{"formula": "rhombohedral AlLaO₃", "sg": "R3̄c", "case": "defect pair of a Ca atom occupying a La lattice site and a N atom occupying an O lattice site, most favourable atomic arrangement for each defect charge", "xc": "DD-r2SCAN", "remark": "not checked against measurements", "(+2/+3) CTL above the VBM [eV]": 1.76}
{"formula": "GaN", "case": "defect pair of a Mn atom occupying a Ga lattice site and a Sn atom occupying a Ga lattice site, most favourable atomic arrangement for each defect charge", "xc": "r2SCAN", "remark": "the pair may not be bound; not checked against measurements", "(+1/+2) CTL above the VBM [eV]": 0.39, "pressure coefficient of ε(+2/+1) − EV [meV/GPa]": 4, "pressure derivative of the (+2/+1) level depth below the conduction-band minimum [meV/GPa]": 32}
{"formula": "monoclinic HfO₂", "sg": "P2₁/c", "case": "defect pair of a Sn atom occupying a Hf lattice site and H at an interstitial site, M_tot = 1 μ_B at q = 0, M_tot = 0 μ_B at q = -1, metastable state at q = 0", "xc": "HSE06", "remark": "one charge is never the lowest (negative U); it has rearranged away from the named sites", "(-1/0) CTL above the VBM [eV]": 2.62, "(-1/0) CTL below the CBM [eV]": 3.10}
{"formula": "ZrHfO₄", "sg": "P2₁", "case": "Pb atom occupying a Hf lattice site, ordered phase of the alloy", "xc": "G₀W₀@r2SCAN + r2SCAN relaxation energies", "remark": "spin-orbit coupling matters here, and is left out; the host's gap may be too narrow; not converged with the cell's size; not checked against measurements", "(-2/0) CTL above the VBM [eV]": 2.95}